DFT results

DFT-r2SCAN predicts that Pt in place of Ti at the interface of TiGe2(010) on Ge(001) (1.24×10¹⁴ per cm²) (remark: another sort of site lies lower; the contact is strongly strained; an idealized interface; this method failed its lab check) has a substitutional impurity energy in the bulk of the germanium, referenced to the principal interfacial site of 1.85 eV, a ΔE (main interface site → interfacial interstitial site) of -0.11 eV, an energy difference ΔE for Ti-site substitution in the first TiGe2 atomic layer, measured from the main interface site of 0.00 eV, a site energy when replacing titanium in the second atomic layer of TiGe2, with the main interface site taken as zero of 0.54 eV, an energy to move the dopant from the main interface site to the Ti site in the third atomic layer of TiGe2 of 0.63 eV and a site energy when replacing germanium in the interior of TiGe2, with the main interface site taken as zero of 1.05 eV. DFT-r2SCAN gives yttrium impurity on the Ti site at the C49 TiSi2(131)/Si(111) interface (sheet concentration of 1.3×10¹⁴ atoms/cm²) (remark: an idealized interface; this method failed its lab check) an interstitial energy in the silicon interior with respect to the main interface site of 4.41 eV, a substitutional site energy on the Ti site in the first atomic layer of C49-TiSi2, relative to the main interface site of 0.00 eV and a −E_seg for a dopant on the Ti site in bulk C49-TiSi2, with E_seg = E(main interface site) − E(bulk) of 1.64 eV.